Q: What does DD-PBE0 on HSE06 geometries give for a Hg dopant on a Ge site (HgGe) in rutile GeO2 (charge +1, spin 1/2, about D2h symmetry, nucleus: Ge with 6 O at 1.84 to 1.92 Å, 2.96 Å from the atom with the most spin, mean of 2 alike)?
A: The ⁷³Ge quadrupolar coupling constant is -20.6 MHz and the Voronoi spin population of the atom is 0.000 electrons.